Calculated properties

Within HSE, Ga migration by the interstitial mechanism in ZnSe [F-43m] (zinc-blende, charge +1) is found to have a migration barrier for 3D diffusion of 0.78 eV.